Nb3AsSe3 in P63/m, neutral Se vacancy by r2SCAN → change of the net moment by a vacancy 0.00 μB
monoclinic Th3Pd2Si4 in C2/m, neutral vacant Th site (VTh) by r2SCAN → change of the net moment by a vacancy 0.00 μB